{"formula": "thermal ALD of Rh on Rh(111) from Rh(MeCp)(chd), then (CH3)3CNH2", "case": "doses: 10 Pa for 2 s then 100 Pa for 10 s, with 5 s purges, chd: 1,3-cyclohexadiene", "xc": "a mean-field microkinetic model on r2SCAN+rVV10//rev-vdW-DF2 (worse than guessing on published processes)", "remark": "this model missed its lab check; the model has no sink for the precursor's carbon, so any that stays limits growth; the slab's lower magnetic state isn't used; no growth of Rh, with solid C favoured; that may be false, as this functional puts deposition too far uphill", "net GPC (Rh, 100 °C) [atoms/nm²]": 0.00, "net GPC (Rh, 200 °C) [atoms/nm²]": 0.00, "net GPC (Rh, 300 °C) [atoms/nm²]": 0.00, "net GPC (Rh, 400 °C) [atoms/nm²]": 0.00}